DFT results

crystal	system	theory	remark	(0/-1) charge transition level above the a-Si₃N₄ VBM [eV]
a Si dangling bond (backed by three N) with Sb in place of the Si near the interface of SiO2 on Si3N4	2.0 Å into the amorphous Si3N4 from interface 1	HISS	one site in one model; a metastable level in HSE06; the glass itself may hold the carrier; the same calculation in HSE06 missed its lab check	5.14